Calculated properties

| compound | symmetry | theory | result |
|---|---|---|---|
| Ti2WMoC4 | R3m | GGA-PBEsol | DOS within ~0.2 eV of EF 0.350 states/eV per atom; isotropic shear modulus μ (Hill approximation) 195.3 GPa; aggregate Young's modulus Y (VRH) 486.6 GPa; elastic modulus C11 591.8 GPa; elastic modulus C12 159.1 GPa; elastic modulus C13 207.9 GPa |
| indium gallium aluminum nitride (In6GaAlN8) | Cm | HSE | theoretical largest energy gap near the Fermi level 1.269 eV; theoretical energy separation between the highest filled and lowest empty states 1.269 eV |